First-principles data

When a freestanding Ga$_{2}$O$_{3}$ membrane with (100) faces and 6 cation layers, taken from the β polymorph (C2/m) (indexed on a 12.2 × 3.0 × 5.8 Å cell, 2×1 cell, bare, doped with 1 Al for Ga per 35 Å² cell, dopants in the second cation layer) is calculated with r²SCAN+rVV10 (remark: not checked against measurements), the average ECN of Al is 4.0, the average bond length around aluminum is 1.771 Å, the ⟨q$_{Bader}$⟩ of Al is 2.49 e and the average change in bond vectors far from the dopants is 0.00 Å.

We ran r²SCAN+rVV10 on an isolated slab of 6 cation layers cleaved from bulk rutile TiO$_{2}$ (P42/mnm) along the (110) plane (2×1 cell, bare, doped with 2 Al for Ti and 1 O vacancy per 38 Å² cell, dopants in the middle layers) (remark: not checked against measurements) and found that its average ECN of Al is 4.8, its average bond length around aluminum is 1.842 Å, its ⟨q$_{Bader}$⟩ of Al is 2.50 e, its distance between the two closest Al atoms is 2.59 Å, its separation of the closest Al–V_O pair is 2.24 Å and its average change in bond vectors far from the dopants is 0.02 Å.

When a free-standing HfO$_{2}$ slab (parent phase: monoclinic P21/c, orientation: (111), cation layers: 6) (bare, doped with 2 Al for Hf and 1 O vacancy per 49 Å² cell, dopants in the second cation layer) is calculated with r²SCAN+rVV10 (remark: not checked against measurements), the average ECN of Al is 4.6, the average bond length around aluminum is 1.843 Å, the ⟨q$_{Bader}$⟩ of Al is 2.50 e, the distance between the two closest Al atoms is 3.18 Å, the separation of the closest Al–V_O pair is 2.66 Å and the average change in bond vectors far from the dopants is 0.01 Å.

We ran r²SCAN+rVV10 on a free-standing (111) film of 6 cation layers cut from monoclinic (P21/c) ZrO2 (bare, doped with 1 Al for Zr and 1 interstitial H per 49 Å² cell, dopants in the outermost cation layer) (remark: not checked against measurements; includes a lasting rearrangement of the host) and found that its average ECN of Al is 4.0, its average bond length around aluminum is 1.785 Å, its ⟨q$_{Bader}$⟩ of Al is 2.48 e, its shortest d(Al–H) is 2.34 Å and its average change in bond vectors far from the dopants is 0.02 Å.